- SnWO5 (space group No. 107): LDA+U average electron effective mass 1.34 mₑ
- ScZnAlO4 (space group R3m), -3% biaxial strain in the (0001) plane, other dimensions held: vdW-DF-cx average electron effective mass 0.44 mₑ
- GeSi2O6 (space group C222): GGA-PBEsol average electron effective mass 0.59 mₑ
- Sr3Hf2SnO9 (space group No. 164), ε_biax = +1.6% in the (0001) plane, all other strains zero: WC average electron effective mass 0.38 mₑ
- Hf2TiS5Se, nanosheet, fixed Hf2ZrS5Se cell: GGA-PBE average electron effective mass 0.59 mₑ
- CdZn3S2Se2 (space group No. 35), (100) plane strained biaxially by +0.8%: GGA-PBE average electron effective mass 0.11 mₑ
- NaLiS2 (space group P63/mmc), -1.5% biaxial strain in the (0001) plane: GGA-PBEsol average electron effective mass 0.36 mₑ
- Cu2InAlO4 (space group No. 12), (001) plane strained biaxially by -1%: GGA-PBEsol average electron effective mass 0.54 mₑ
- Sc2GaAlS5O (space group No. 8): GGA-PBEsol average electron effective mass 0.46 mₑ
- monoclinic aluminium niobate, fixed GaNbO4 cell: GGA-PBEsol average electron effective mass 1.51 mₑ
- wurtzite gallium(III) phosphide: r²SCAN+D3(BJ) average electron effective mass 0.19 mₑ; vs measured: GaP (F-43m): electron mass = 0.25 m_e (n-type, cyclotron mass, B along [100], pulsed-field cyclotron resonance)
- ZnSiSe3 (space group Cm), at 1 GPa: rVV10 (remark: doubtful) average electron effective mass 1.02 mₑ
- LiYTe2 (space group No. 160): GGA-PBE average electron effective mass 2.28 mₑ
- Pb2ZrTiO6 (space group P4/mmm), at 9 GPa: mBJ (remark: doubtful) average electron effective mass 0.99 mₑ
- Mo3S5Te, nanosheet: GGA-PBE average electron effective mass 0.49 mₑ
- Ga3AlAs4 (space group No. 38), ε_[001] = -4.5%, uniaxial: r²SCAN average electron effective mass 0.06 mₑ
- MgZn2O3 (space group No. 186), under 3 GPa: GGA-PBEsol average electron effective mass 0.22 mₑ
- Cd2HgZnS4 (space group No. 156): r²SCAN average electron effective mass 0.13 mₑ
- Sn2GeSiO8 (space group No. 6), (001) plane strained biaxially by +0.75%: LDA average electron effective mass 0.23 mₑ
- GeSi6C7 (space group R3m): GFN1-xTB (tight binding) average electron effective mass 0.69 mₑ
- SnGe3SSe3 (space group Pm), -1.5% uniaxial strain along [001]: LDA average electron effective mass 0.41 mₑ
- SnGeO4 (space group No. 14): revPBE+D3 average electron effective mass 0.17 mₑ
- HfTi3O8 (space group No. 65), (010) plane strained biaxially by -1.5%: GGA-PBEsol (remark: doubtful) average electron effective mass 0.96 mₑ
- disodium sulfide (Na2S) (space group No. 136): PBEsol+D3(BJ) average electron effective mass 0.30 mₑ